Calculated properties

At the rev-vdW-DF2 level, RuF2 on the (0001) surface of ruthenium shows a net Bader charge of the adsorbate of -0.47 e, a Δφ on adsorption at 1.02 nm² per adsorbate of 0.73 eV and a wavenumber of the stiffest harmonic adsorbate mode of 603 1/cm. According to rev-vdW-DF2, CH3CHCH adsorbed on Mo(111) has a net Bader charge of the adsorbate of -0.86 e, a Δφ on adsorption at 1.2 nm² per adsorbate of -0.22 eV and a wavenumber of the stiffest harmonic adsorbate mode of 2978 1/cm.